First-principles data

At the MS-B86bl level, Zr8N3O2 (110) (C2/m) (11.0 Å film) shows a vacuum work function of 2.8 eV.
According to PBEsol, AlZnHf4N2 (11-20) (P-6m2) (8.0 Å film) has a vacuum work function of 3.3 eV.
At the PBEsol level, IrGeP (110) (Pmn21) (10.1 Å film) shows a vacuum work function of 4.9 eV.
According to MGGAC, GaPtSr (11-20) (P-6m2) (4.3 Å film) has a vacuum work function of 3.1 eV.
According to r²SCAN+D3(BJ)-ATM, Ga2Rh2Ge (10-10) (P-3m1) (10.7 Å film) has a vacuum work function of 4.6 eV.
According to r2SCAN, WNb2Si2 (101) (P4/mbm) (9.3 Å film) has a vacuum work function of 4.0 eV.
At the SG4 level, AlZnNi4Hf2 (10-10) (P-3m1) (10.5 Å film) shows a vacuum work function of 3.8 eV.
According to rVV10, an ultrathin sheet of VSiTe (P4/nmm) (3 layers) has a vacuum work function of 4.6 eV.
According to r2SCAN, Zr2S (11-20) (P-3m1) (10.6 Å film) has a vacuum work function of 3.3 eV.
At the HSE06 level, the (100) surface of MgNiSn2 (Cmmm) (9.2 Å film) shows a vacuum work function of 4.2 eV.
According to PBEsol, NbZr5C6 (010) (C2/m) (9.8 Å film) has a vacuum work function of 3.2 eV.
According to HSE06, fcc RuH (110) (5.6 Å film) has a vacuum work function of 4.5 eV.
At the LDA level, the (010) surface of TiRu3Al2 (Cmmm) (19.0 Å film) shows a vacuum work function of 5.0 eV.
According to r2SCAN, Ti2ScSb (110) (Cmcm) (7.8 Å film) has a vacuum work function of 3.6 eV.
According to HSE06, ZrCuP2 (100) (P4/nmm) (8.9 Å film) has a vacuum work function of 4.6 eV.
At the GAM level, Al2Pt3Sc (10-10) (P63/mmc) (3.7 Å film) shows a vacuum work function of 4.2 eV.
According to HSE06, AgMgSr (100) (P4/nmm) (9.1 Å film) has a vacuum work function of 3.0 eV.
At the r2SCAN level, Al3Ga2Zr (001) (C2/c) (3.9 Å film) shows a vacuum work function of 4.5 eV.
At the r²SCAN+SOC level, MoW (010) (Amm2) (4.4 Å film) shows a vacuum work function of 4.5 eV.
At the r2SCAN level, Cu3Ir2 (10-11) (R-3m) (9.2 Å film) shows a vacuum work function of 4.9 eV.
According to PBEsol, FeBaSi3 (100) (I4mm) (6.4 Å film) has a vacuum work function of 3.3 eV.
At the HSE06 level, a (001)-oriented film of Cu5Ag4 (about 12 Å thick ({531} on the underlying cubic axes)) shows a vacuum work function of 4.0 eV.
According to r²SCAN+rVV10, the (001) surface of CaNiGa2 (Cmcm) (6.9 Å film) has a vacuum work function of 4.0 eV.
According to PBEsol, MoNb (110) (Pm-3m) (13.6 Å film) has a vacuum work function of 4.6 eV.
According to HSE06, PdTi2N (11-20) (R-3m) (7.3 Å film) has a vacuum work function of 3.4 eV.
According to HSE06, AuY2Mg (110) (P4/mmm) (5.2 Å film) has a vacuum work function of 3.4 eV.
According to HSE06, a (110)-oriented film of CuAuPd4 (about 12 Å thick, with Li for the outermost Au) has a vacuum work function of 4.6 eV.
According to HSE06, MoWNb (100) (I4mm) (11.1 Å film) has a vacuum work function of 4.0 eV.
According to PBEsol, the (11-20) surface of PdTe (R3m) (5.5 Å film) has a vacuum work function of 4.9 eV.
At the LDA level, Ni2RhNb (001) (Pmmn) (13.8 Å film) shows a vacuum work function of 4.9 eV.
At the HSE06 level, the (110) surface of FePt4Pd4 (I4/mmm) (5.8 Å film) (remark: doubtful) shows a vacuum work function of 5.0 eV.
According to vdW-DF-C09, CoMoTa2 (110) (P4/mmm) (8.9 Å film) has a vacuum work function of 4.3 eV.